V_O with 2 added H near the a-SiO$_2$/a-InGaZnO$_4$ interface (within non-crystalline InGaZnO$_4$, 2.2 Å from interface no. 2) was studied in HSE06 (remark: one site in one model; a metastable level; the glass itself may hold the carrier; the passivant doesn't stay bonded at the defect; includes a wider rearrangement of the stack; an unsure charge correction; this method missed its lab check), where its Fermi level above the amorphous InGaZnO$_4$ VBM at which charge states +3 and +2 have equal formation energy equals 1.99 eV.